DFT results

We ran PET-OMat-S (machine-learned potential) on HfZrCN (P4/mmm, #123) and found that its B$_{0}$ is 238 GPa.